We ran PET-MAD-S 1.6 (machine-learned potential) on Pt3Ag2 (P-3m1) and found that its formation energy is 0.0 eV per atom.